[RPBE] CdTe (space group F-43m), in biaxial tension in (111), equal strains in the plane, free along its normal (remark: past the first instability in r2SCAN): mean in-plane Cauchy stress at a biaxial strain of 16% = 4.71 GPa, mean in-plane Cauchy stress at a biaxial strain of 18% = 4.76 GPa, mean in-plane Cauchy stress at a biaxial strain of 20% = 4.75 GPa, mean in-plane Cauchy stress at a biaxial strain of 22% = 4.67 GPa, mean in-plane Cauchy stress at a biaxial strain of 24% = 4.56 GPa
[RPBE] tantalum trialuminide (space group I4/mmm), D022 structure, in biaxial tension in (100), equal strains in the plane, free along its normal: mean in-plane Cauchy stress at a biaxial strain of 0.8% = 2.03 GPa, mean in-plane Cauchy stress at a biaxial strain of 2% = 4.79 GPa, mean in-plane Cauchy stress at a biaxial strain of 4% = 8.63 GPa, mean in-plane Cauchy stress at a biaxial strain of 6% = 11.5 GPa, mean in-plane Cauchy stress at a biaxial strain of 8% = 13.4 GPa